| crystal | case | method | remark | result |
|---|---|---|---|---|
| gas-phase reaction Pb(NMe2)2 → PbH(NMe2) + MeN=CH2 | - | ωB97M-V//PBE0-D3(BJ) | not checked against measurements | activation enthalpy at 298 K (one step) 126.4 kJ/mol; Gibbs energy of activation at 298 K and 1 bar (one step) 125 kJ/mol; Gibbs energy of activation at 500 K and 1 bar (one step) 125 kJ/mol; Gibbs energy of activation at 700 K and 1 bar (one step) 124 kJ/mol |
| protonolysis channel of the gas-phase TiI4 + CH3CH(CH3)OH reaction leading to Ti(CH3CH(CH3)O)I3 + HI | - | PBE0-D3(BJ)//ωB97X-D3(BJ) | the same calculation in ωB97M-V missed its lab check on activation energies | activation enthalpy at 298 K (from separated reactants, singlet path) 5.9 kJ/mol |
| gas-phase reaction Hf(MeCp)2(CH3)2 + cyclo[OSiH2OSiH2OSiH2] → Hf(OSiH2OSiH2OSiH2CH3)(MeCp)2(CH3) | second reactant: a molecular model of a siloxane ring of three Si; surface modeled: silica | PW6B95-D3(BJ)//ωB97X-D3(BJ) | not checked against measurements | activation enthalpy at 298 K (from separated reactants, singlet path) 46.2 kJ/mol |
| gas-phase reaction Mo(OiPr)4 → MoH(OiPr)3 + Me2CO | - | ωB97M(2)//PBE0-D3(BJ) | not checked against measurements; a ground state's spin is unsure | activation enthalpy at 298 K (one step) 115.2 kJ/mol |
| protolytic elimination of HF from AlF3 + H2O2 to form Al(OOH)F2 in the gas phase | - | r2SCAN-D4//ωB97X-D3(BJ) | the same calculation in ωB97M-V missed its lab check on activation energies; the saddle lies below the separated products | activation enthalpy at 298 K (from separated reactants, singlet path) -10.5 kJ/mol |
| the gas-phase protolysis Al(CH3)3 + CH3CH(CH3)OH → Al(CH3CH(CH3)O)(CH3)2 + CH4 | - | CCSD(T)//ωB97X-D3(BJ) | the same calculation in ωB97M-V missed its lab check on activation energies | activation enthalpy at 298 K (from separated reactants, singlet path) -23.0 kJ/mol |
| the gas-phase oxidative addition W(CO)5 + CH3OH → WH(CH3O)(CO)5 | - | PBE0-D3(BJ)//ωB97X-D3(BJ) | the same calculation in ωB97M-V missed its lab check on activation energies | activation enthalpy at 298 K (from separated reactants, singlet path) 76.5 kJ/mol |
| the gas-phase oxidative addition Ir(C2H4)Cp + NH3 → IrH(C2H4)(NH2)Cp | - | PBE0-D3(BJ)//ωB97X-D3(BJ) | the same calculation in ωB97M-V missed its lab check on activation energies | activation enthalpy at 298 K (from separated reactants, singlet path) -12.0 kJ/mol |
| the gas-phase ligand exchange BCl3 + Al(C2H5)3 → BCl2CH2CH3 + Al(C2H5)2Cl | - | PBE0-D3(BJ)//ωB97X-D3(BJ) | not checked against measurements | activation enthalpy at 298 K (from separated reactants, singlet path) -9.3 kJ/mol |
| gas-phase reaction CH3C(O)OH + Si(OH)(OSiH3)3 → H2O + Si(OSiH3)3(OC(O)(CH3)) | second reactant: a molecular model of a lone silanol; surface modeled: silica | PBE0-D3(BJ)//ωB97X-D3(BJ) | not checked against measurements | activation enthalpy at 298 K (from separated reactants, singlet path) 19.6 kJ/mol |
| gas-phase reaction GaH2Et → GaH + C2H6 | - | ωB97M(2)//PBE0-D3(BJ) | not checked against measurements | activation enthalpy at 298 K (one step) 237.5 kJ/mol |
| gas-phase oxidative addition MoCp(CO)(NO) + HCl → MoHCpCl(CO)(NO) | - | r2SCAN-D4//ωB97X-D3(BJ) (ωB97X-V for some structures) | the same calculation in ωB97M-V missed its lab check on activation energies | activation enthalpy at 298 K (from separated reactants, singlet path) -70.7 kJ/mol |
| gas-phase reaction Si(NiPr2)(OMe)3 → SiH(OMe)3 + iPrN=CMe2 | - | ωB97M(2)//PBE0-D3(BJ) | not checked against measurements | activation enthalpy at 298 K (one step) 287.5 kJ/mol |
| gas-phase reaction Nb(OMe)5 + H2O → Nb(OH)(OMe)4 + MeOH | - | PBE0-D3(BJ) | not checked against measurements; the saddle lies below the separated products; the reactants first form a complex; the barrier from the reactants' complex may be much higher | activation enthalpy at 298 K (one step, from separated reactants) -19.8 kJ/mol; activation entropy at 298 K and 1 bar (one step, from separated reactants) -167 J/(mol K) |
| gas-phase oxidative addition Mo(CH2CHCH2)Cp(CO) + CH3OH → MoH(CH2CHCH2)(CH3O)Cp(CO) | - | r2SCAN-D4//ωB97X-D3(BJ) | the same calculation in ωB97M-V missed its lab check on activation energies; part of the path wasn't followed, so the barrier may be higher | activation enthalpy at 298 K (from separated reactants, singlet path) -18.7 kJ/mol |
| gas-phase reaction Ni(EtCp)2 + H2 → Ni(EtCp)H + EtCpH | - | PBE0-D3(BJ) | not checked against measurements; the saddle lies below the separated products; oxidative addition wasn't searched | activation enthalpy at 298 K (one step, from separated reactants) 133.8 kJ/mol; activation entropy at 298 K and 1 bar (one step, from separated reactants) -115 J/(mol K) |